Computed values

interstitial Ag in amorphous Al2O3, charge: +1, configurational average over supercells / DFT-r2SCAN (remark: a learned potential made the glass) / Bader charge of Ag (at the start of migration) 0.62 e / net spin moment (at the start of migration) 0.0 μB / distance from Ag to its nearest atom (at the start of migration) 2.29 Å / strain energy of the glass (at the start of migration) 0.36 eV